{"formula": "MgCuP (magnesium copper phosphide)", "sg": "F-43m", "case": "(110) face, 10.2 Å film", "xc": "DFT-LDA", "theoretical lowest direct bandgap [eV]": 0.215}
{"formula": "Na5CuO2Te", "sg": "P4/mmm", "case": "neutral Cu interstitial, 36-atom cell", "xc": "DD-RSH-CAM", "cell spin magnetic moment [μ_B]": 1}
{"formula": "intermetallic SrCa2LaNi8", "sg": "R3m", "xc": "DFT (PBEsol)", "formation energy from the elements [eV/atom]": -0.17}
{"formula": "intermetallic BaAu2GaAl", "sg": "I-4m2", "case": "neutral Al-on-Ba antisite (Al_Ba), 25-atom cell, from the pure elements", "xc": "hybrid DFT (HSE06)", "remark": "doubtful: it includes the strain energy of another functional's geometry", "energy of formation [eV]": 2.72}